First-principles data

According to r2SCAN+rVV10, La4PtTeSe2 in P2/m has an elastic constant (C44) of 43.8 GPa, an elastic constant (C55) of 41.9 GPa, an elastic constant (C66) of 27.6 GPa, an elastic constant (C15) of -13.8 GPa, an elastic constant (C25) of 19.0 GPa and an elastic constant (C35) of 1.9 GPa.

At the DFT-HSE06 level, Rb2CoMnCl6 in R-3m shows a sizes of the largest moments within atomic spheres (Mn) of 4.46 μB and a sizes of the largest moments within atomic spheres (Co) of 2.67 μB.

At the DFT-r2SCAN level, SrPd4O8 in R-3m shows a bulk over shear modulus of 2.20, a longitudinal sound speed of 5.02 km/s, a transverse sound speed of 2.67 km/s, a mean sound speed of 2.98 km/s, a Debye temperature of 358 K and a minimum lattice thermal conductivity of 0.94 W/(m K).

At the r2SCAN with spin–orbit coupling level, ZnInGaO4 in R3m shows a valence spin splitting of 0.00 meV and a conduction spin splitting of 0.00 meV.

According to DFT-r2SCAN, Sc6Co2Si in Immm has a mean Bader charge (Sc) of 1.23 e, a mean Bader charge (Co) of -2.27 e and a mean Bader charge (Si) of -2.43 e.

According to DFT-r2SCAN, PdCu3Al2 in Fddd has a quadrupole coupling size (Al) of 1.42 MHz and a highest NQR line (Al) of 0.377 MHz.

At the DFT-r2SCAN level, MgZr in Pmmn shows a resistivity times mean free path along worst axis of 46.3 ×10⁻¹⁶ Ω m².

At the DFT-r2SCAN level, BaSr2Pt7B2 in R-3m shows a states at the Fermi level of 0.21 per eV per atom.